Compound & Symmetry & System & Theory & Theoretical band gap [eV] & experiment \\
\hline
ordered Cd₀.₅Zn₀.₅SiO₃ & P3m1 & - & B3LYP & 2.05 & - \\
BaLaPd2P2 & P-3m1 & -1.2% biaxial strain in the (0001) plane & PBEsol & 0.00 & - \\
LuSbO₄ & P2₁/c & with the lattice vectors of LuBiO₄ & HSE06 & 3.68 & - \\
SnCl₂ (tin dichloride) & Pnma & with the lattice vectors of SnBr₂ & GW (G0W0 from LDA) & 4.35 & unstrained SnCl2 (Pnma): band gap = 3.9 eV \\
Ba₂AlNbO₆ (barium aluminum niobate) & Fm-3m & - & DD-r2SCANH & 5.28 & - \\
Rh₈Li₃ZnGe₄ & I4/mmm & - & HSE06 & 0.00 & - \\
UNi₄Al & F-43m & - & rVV10 & 0.00 & - \\
Cd3SnSi2O8 & C2/m & - & HSE06 & 2.66 & - \\